DFT results

polycrystalline θ-CuAl2 interconnect line with a 1 nm nonconducting liner, trench twice as deep as wide, 295 K, diffuse walls, grain length a third of the conductor's width by PBEsol + a Boltzmann-Landauer line model (remark: not checked against measurements; some of the line model's inputs missed their lab checks; the grain boundaries' resistance may not be converged) => resistance per length (12 nm wide trench) 1540 Ω/μm